DFT results

When HfCrFeAl (F4̄3m, #216) is calculated with PBEsol, the GH is 98.33 GPa, the VRH-averaged elastic modulus E is 246.3 GPa, the single-crystal elastic constant C11 is 275.2 GPa, the single-crystal elastic constant C12 is 110.9 GPa, the single-crystal elastic constant C44 is 110.9 GPa and the highest spin magnetic moment among all atomic sites is 2.534 μ_B.